First-principles data

1. ordered Sn0.125Ge0.625Si0.25 [No. 156], neutral germanium vacancy (V_Ge) (site 2 of 5), supercell of 32 atoms: PBE density of states within about 0.4 eV of the Fermi energy 0.072 states/eV per atom
2. Ta2WC3 [No. 11], neutral tungsten vacancy (V_W), supercell of 24 atoms: PBEsol density of states within about 0.4 eV of the Fermi energy 0.294 states/eV per atom
3. MnFe3Co2Ni10 [Pmm2], close pair: LDA density of states within about 0.4 eV of the Fermi energy 1.098 states/eV per atom, spin polarization near EF -24.35 %, total magnetization of the cell 19.07 μ_B, maximum local spin moment 2.738 μ_B
4. antiperovskite Fe3PdN, oxygen dopant on a nitrogen site (O_N), doped with 25% oxygen: r2SCAN density of states within about 0.4 eV of the Fermi energy 0.652 states/eV per atom, spin polarization near EF -80.51 %, total magnetization of the cell 33.98 μ_B, maximum local spin moment 2.824 μ_B
5. ZrTi2H3 [No. 40], neutral titanium vacancy (V_Ti) (site 1 of 2), supercell of 24 atoms: LDA density of states within about 0.4 eV of the Fermi energy 0.667 states/eV per atom
6. tantalum mononitride [No. 164], neutral nitrogen vacancy (V_N), supercell of 36 atoms: WC density of states within about 0.4 eV of the Fermi energy 0.341 states/eV per atom
7. ordered PtS0.25Se1.75 [No. 6]: LDA density of states within about 0.4 eV of the Fermi energy 0.262 states/eV per atom
8. Mo3Re [No. 123], tantalum dopant on a molybdenum site (Ta_Mo) (next to 8 Mo), doped with 16.7% tantalum: SCAN density of states within about 0.4 eV of the Fermi energy 0.628 states/eV per atom
9. MgCuSb [No. 119], biaxially strained by -1.5% in the (001) plane: PBEsol density of states within about 0.4 eV of the Fermi energy 0.137 states/eV per atom
10. WRuN [No. 129], neutral nitrogen vacancy (V_N), supercell of 24 atoms: LDA density of states within about 0.4 eV of the Fermi energy 0.702 states/eV per atom
11. maldonite (Au2Bi): PBE+D3 (remark: doubtful) density of states within about 0.4 eV of the Fermi energy 0.228 states/eV per atom
12. Heusler LiAg2Sn: PBE density of states within about 0.4 eV of the Fermi energy 0.252 states/eV per atom
13. AuIn2Sb2 [No. 2]: PBEsol density of states within about 0.4 eV of the Fermi energy 0.392 states/eV per atom
14. Hf2Zr2CN3 [No. 164]: LDA density of states within about 0.4 eV of the Fermi energy 0.264 states/eV per atom
15. CuAl7 [No. 12]: r2SCAN density of states within about 0.4 eV of the Fermi energy 0.345 states/eV per atom
16. GaAl3N2As2 [No. 160], sulfur dopant on a nitrogen site (S_N) (next to 3 Al and 1 Ga), substituted fraction x = 1/8: PBEsol density of states within about 0.4 eV of the Fermi energy 0.146 states/eV per atom